Simulation summary

gaseous GeI2, name: diiodogermylene by G0W0@ωB97X-D3(BJ)//ωB97X-D3(BJ) => ionization energy of occupied level 1, counted from the highest, degenerate levels grouped 9.3 eV, ionization energy of occupied level 2, counted from the highest, degenerate levels grouped 9.8 eV, ionization energy of occupied level 3, counted from the highest, degenerate levels grouped 10.6 eV, ionization energy of occupied level 4, counted from the highest, degenerate levels grouped 11.0 eV, ionization energy of occupied level 5, counted from the highest, degenerate levels grouped 11.6 eV, ionization energy of occupied level 6, counted from the highest, degenerate levels grouped 16.1 eV
gaseous WHCl5, name: pentachlorohydridotungsten by G0W0@ωB97X-D3(BJ)//ωB97X-D3(BJ) (remark: not checked against measurements) => ionization energy of occupied level 1, counted from the highest, degenerate levels grouped 10.8 eV, ionization energy of occupied level 2, counted from the highest, degenerate levels grouped 11.6 eV, ionization energy of occupied level 3, counted from the highest, degenerate levels grouped 12.0 eV, ionization energy of occupied level 4, counted from the highest, degenerate levels grouped 13.3 eV, ionization energy of occupied level 5, counted from the highest, degenerate levels grouped 13.5 eV, ionization energy of occupied level 6, counted from the highest, degenerate levels grouped 14.2 eV
gaseous SiMe3(O2CH), name: (formato)trimethylsilane by G0W0@ωB97X-D3(BJ)//ωB97X-D3(BJ) => ionization energy of occupied level 1, counted from the highest, degenerate levels grouped 10.9 eV, ionization energy of occupied level 2, counted from the highest, degenerate levels grouped 11.0 eV, ionization energy of occupied level 3, counted from the highest, degenerate levels grouped 11.3 eV, ionization energy of occupied level 4, counted from the highest, degenerate levels grouped 12.2 eV, ionization energy of occupied level 5, counted from the highest, degenerate levels grouped 12.8 eV, ionization energy of occupied level 6, counted from the highest, degenerate levels grouped 13.9 eV
gaseous Ru(C2H4)(CO), name: carbonyl(ethylene)ruthenium by G0W0@ωB97X-D3(BJ)//ωB97X-D3(BJ) (remark: not checked against measurements; a ground state's spin is unsure) => ionization energy of occupied level 1, counted from the highest, degenerate levels grouped 6.9 eV, ionization energy of occupied level 2, counted from the highest, degenerate levels grouped 8.3 eV, ionization energy of occupied level 3, counted from the highest, degenerate levels grouped 8.6 eV, ionization energy of occupied level 4, counted from the highest, degenerate levels grouped 8.7 eV, ionization energy of occupied level 5, counted from the highest, degenerate levels grouped 10.4 eV, ionization energy of occupied level 6, counted from the highest, degenerate levels grouped 12.7 eV
gaseous InMe2(SiCl3), name: dimethyl(trichlorosilyl)indium by G0W0@ωB97X-D3(BJ)//ωB97X-D3(BJ) => ionization energy of occupied level 1, counted from the highest, degenerate levels grouped 9.3 eV
gaseous Ni(NMe2), name: (dimethylamido)nickel by G0W0@ωB97X-D3(BJ)//ωB97X-D3(BJ) (remark: not checked against measurements) => ionization energy of occupied level 1, counted from the highest, degenerate levels grouped 7.2 eV, ionization energy of occupied level 2, counted from the highest, degenerate levels grouped 7.4 eV, ionization energy of occupied level 3, counted from the highest, degenerate levels grouped 7.7 eV, ionization energy of occupied level 4, counted from the highest, degenerate levels grouped 8.0 eV, ionization energy of occupied level 5, counted from the highest, degenerate levels grouped 8.2 eV, ionization energy of occupied level 6, counted from the highest, degenerate levels grouped 8.3 eV
gaseous MoCl4(NCMe), name: (acetonitrile)tetrachloromolybdenum by G0W0@ωB97X-D3(BJ)//ωB97X-D3(BJ) (remark: not checked against measurements) => ionization energy of occupied level 1, counted from the highest, degenerate levels grouped 8.5 eV, ionization energy of occupied level 2, counted from the highest, degenerate levels grouped 10.4 eV, ionization energy of occupied level 3, counted from the highest, degenerate levels grouped 10.8 eV, ionization energy of occupied level 4, counted from the highest, degenerate levels grouped 11.1 eV, ionization energy of occupied level 5, counted from the highest, degenerate levels grouped 11.4 eV, ionization energy of occupied level 6, counted from the highest, degenerate levels grouped 11.4 eV
gaseous BHI2, name: diiodoborane by G0W0@ωB97X-D3(BJ)//ωB97X-D3(BJ) => ionization energy of occupied level 1, counted from the highest, degenerate levels grouped 9.8 eV, ionization energy of occupied level 2, counted from the highest, degenerate levels grouped 10.1 eV, ionization energy of occupied level 3, counted from the highest, degenerate levels grouped 11.2 eV, ionization energy of occupied level 4, counted from the highest, degenerate levels grouped 12.4 eV, ionization energy of occupied level 5, counted from the highest, degenerate levels grouped 13.4 eV, ionization energy of occupied level 6, counted from the highest, degenerate levels grouped 16.7 eV
gaseous Zn(OH)(iPr-amd), name: (N,N'-diisopropylacetamidinato)(hydroxo)zinc by G0W0@ωB97X-D3(BJ)//ωB97X-D3(BJ) => ionization energy of occupied level 1, counted from the highest, degenerate levels grouped 7.9 eV
gaseous SnH(SiH3), name: hydrido(silyl)tin by G0W0@ωB97X-D3(BJ)//ωB97X-D3(BJ) => ionization energy of occupied level 1, counted from the highest, degenerate levels grouped 8.4 eV
gaseous SnMe3(OAc), name: (acetato)trimethyltin by G0W0@ωB97X-D3(BJ)//ωB97X-D3(BJ) => ionization energy of occupied level 1, counted from the highest, degenerate levels grouped 10.1 eV
gaseous acac, name: the neutral radical of the acetylacetonato ligand by G0W0@ωB97X-D3(BJ)//ωB97X-D3(BJ) (remark: not checked against measurements) => ionization energy of occupied level 1, counted from the highest, degenerate levels grouped 10.0 eV, ionization energy of occupied level 2, counted from the highest, degenerate levels grouped 10.2 eV, ionization energy of occupied level 3, counted from the highest, degenerate levels grouped 10.2 eV, ionization energy of occupied level 4, counted from the highest, degenerate levels grouped 10.6 eV, ionization energy of occupied level 5, counted from the highest, degenerate levels grouped 10.8 eV, ionization energy of occupied level 6, counted from the highest, degenerate levels grouped 12.8 eV
gaseous SbMe2(SMe), name: (methanethiolato)dimethylantimony by G0W0@ωB97X-D3(BJ)//ωB97X-D3(BJ) => ionization energy of occupied level 1, counted from the highest, degenerate levels grouped 8.6 eV
gaseous Me2CO, name: acetone by G0W0@ωB97X-D3(BJ)//ωB97X-D3(BJ) => ionization energy of occupied level 1, counted from the highest, degenerate levels grouped 10.0 eV, ionization energy of occupied level 2, counted from the highest, degenerate levels grouped 12.9 eV, ionization energy of occupied level 3, counted from the highest, degenerate levels grouped 13.8 eV, ionization energy of occupied level 4, counted from the highest, degenerate levels grouped 14.3 eV, ionization energy of occupied level 5, counted from the highest, degenerate levels grouped 14.5 eV, ionization energy of occupied level 6, counted from the highest, degenerate levels grouped 15.9 eV
gaseous Se(SiMe3)F, name: fluoro(trimethylsilyl)selenium by G0W0@ωB97X-D3(BJ)//ωB97X-D3(BJ) => ionization energy of occupied level 1, counted from the highest, degenerate levels grouped 8.9 eV, ionization energy of occupied level 2, counted from the highest, degenerate levels grouped 10.4 eV, ionization energy of occupied level 3, counted from the highest, degenerate levels grouped 11.6 eV, ionization energy of occupied level 4, counted from the highest, degenerate levels grouped 13.9 eV, ionization energy of occupied level 5, counted from the highest, degenerate levels grouped 14.2 eV, ionization energy of occupied level 6, counted from the highest, degenerate levels grouped 14.3 eV
gaseous Hf(NH2), name: amidohafnium by G0W0@ωB97X-D3(BJ)//ωB97X-D3(BJ) (remark: not checked against measurements) => ionization energy of occupied level 1, counted from the highest, degenerate levels grouped 6.0 eV, ionization energy of occupied level 2, counted from the highest, degenerate levels grouped 6.4 eV, ionization energy of occupied level 3, counted from the highest, degenerate levels grouped 7.1 eV, ionization energy of occupied level 4, counted from the highest, degenerate levels grouped 10.1 eV, ionization energy of occupied level 5, counted from the highest, degenerate levels grouped 13.4 eV, ionization energy of occupied level 6, counted from the highest, degenerate levels grouped 16.4 eV
gaseous TiH(vinyl)3, name: hydridotrivinyltitanium by G0W0@ωB97X-D3(BJ)//ωB97X-D3(BJ) (remark: not checked against measurements) => ionization energy of occupied level 1, counted from the highest, degenerate levels grouped 9.3 eV, ionization energy of occupied level 2, counted from the highest, degenerate levels grouped 9.4 eV, ionization energy of occupied level 3, counted from the highest, degenerate levels grouped 9.8 eV, ionization energy of occupied level 4, counted from the highest, degenerate levels grouped 11.0 eV, ionization energy of occupied level 5, counted from the highest, degenerate levels grouped 14.0 eV, ionization energy of occupied level 6, counted from the highest, degenerate levels grouped 14.6 eV
gaseous GeF4(PMe3), name: tetrafluoro(trimethylphosphine)germanium by G0W0@ωB97X-D3(BJ)//ωB97X-D3(BJ) => ionization energy of occupied level 1, counted from the highest, degenerate levels grouped 10.7 eV, ionization energy of occupied level 2, counted from the highest, degenerate levels grouped 13.4 eV, ionization energy of occupied level 3, counted from the highest, degenerate levels grouped 13.5 eV, ionization energy of occupied level 4, counted from the highest, degenerate levels grouped 14.1 eV, ionization energy of occupied level 5, counted from the highest, degenerate levels grouped 14.6 eV, ionization energy of occupied level 6, counted from the highest, degenerate levels grouped 15.0 eV
gaseous PtCl(CO)2, name: dicarbonylchloroplatinum by G0W0@ωB97X-D3(BJ)//ωB97X-D3(BJ) (remark: not checked against measurements) => ionization energy of occupied level 1, counted from the highest, degenerate levels grouped 8.7 eV, ionization energy of occupied level 2, counted from the highest, degenerate levels grouped 10.1 eV, ionization energy of occupied level 3, counted from the highest, degenerate levels grouped 10.2 eV, ionization energy of occupied level 4, counted from the highest, degenerate levels grouped 10.4 eV, ionization energy of occupied level 5, counted from the highest, degenerate levels grouped 10.5 eV, ionization energy of occupied level 6, counted from the highest, degenerate levels grouped 10.8 eV
gaseous (CF3)2CHOH, name: hexafluoroisopropanol by G0W0@ωB97X-D3(BJ)//ωB97X-D3(BJ) => ionization energy of occupied level 1, counted from the highest, degenerate levels grouped 12.5 eV, ionization energy of occupied level 2, counted from the highest, degenerate levels grouped 14.0 eV, ionization energy of occupied level 3, counted from the highest, degenerate levels grouped 15.2 eV, ionization energy of occupied level 4, counted from the highest, degenerate levels grouped 15.8 eV, ionization energy of occupied level 5, counted from the highest, degenerate levels grouped 16.1 eV, ionization energy of occupied level 6, counted from the highest, degenerate levels grouped 16.2 eV
gaseous InCl2(StBu), name: (tert-butanethiolato)dichloroindium by G0W0@ωB97X-D3(BJ)//ωB97X-D3(BJ) => ionization energy of occupied level 1, counted from the highest, degenerate levels grouped 9.6 eV
gaseous Pd(OH)(Me-amd), name: (N,N'-dimethylacetamidinato)(hydroxo)palladium by G0W0@ωB97X-D3(BJ)//ωB97X-D3(BJ) (remark: not checked against measurements) => ionization energy of occupied level 1, counted from the highest, degenerate levels grouped 8.1 eV, ionization energy of occupied level 2, counted from the highest, degenerate levels grouped 8.4 eV, ionization energy of occupied level 3, counted from the highest, degenerate levels grouped 9.0 eV, ionization energy of occupied level 4, counted from the highest, degenerate levels grouped 10.0 eV, ionization energy of occupied level 5, counted from the highest, degenerate levels grouped 10.4 eV, ionization energy of occupied level 6, counted from the highest, degenerate levels grouped 11.1 eV
gaseous Ir(acac)(chd), name: (acetylacetonato)(1,3-cyclohexadiene)iridium by G0W0@ωB97X-D3(BJ)//ωB97X-D3(BJ) (remark: not checked against measurements) => ionization energy of occupied level 1, counted from the highest, degenerate levels grouped 7.1 eV, ionization energy of occupied level 2, counted from the highest, degenerate levels grouped 7.6 eV, ionization energy of occupied level 3, counted from the highest, degenerate levels grouped 8.3 eV, ionization energy of occupied level 4, counted from the highest, degenerate levels grouped 9.0 eV, ionization energy of occupied level 5, counted from the highest, degenerate levels grouped 10.6 eV, ionization energy of occupied level 6, counted from the highest, degenerate levels grouped 10.8 eV
gaseous Si(SiH3)2, name: bis(silyl)silicon by G0W0@ωB97X-D3(BJ)//ωB97X-D3(BJ) => ionization energy of occupied level 1, counted from the highest, degenerate levels grouped 8.8 eV, ionization energy of occupied level 2, counted from the highest, degenerate levels grouped 9.7 eV, ionization energy of occupied level 3, counted from the highest, degenerate levels grouped 12.3 eV, ionization energy of occupied level 4, counted from the highest, degenerate levels grouped 12.9 eV, ionization energy of occupied level 5, counted from the highest, degenerate levels grouped 14.9 eV, ionization energy of occupied level 6, counted from the highest, degenerate levels grouped 17.5 eV